formula, case, theory, remark, "minimum segregation energy over all sites, relative to a substitutional site in bulk CuAl2 (negative if bound) [eV]"
Mg substituting on the Cu site at the (211) twin interface in the θ phase CuAl2, solute coverage of one atom per 0.74 nm², GGA-PBEsol, "not checked against measurements; a lower, rearranged form isn't counted", -0.66